Computed values

Task: estimate the TPSS result for ordered In0.25Ga0.75P0.25Sb0.75 [Cm].
Answer: computed band-gap energy 0.0 eV

Q: What does B1WC give for L-SbOF [Pnma]?
A: The computed band-gap energy is 4.2 eV.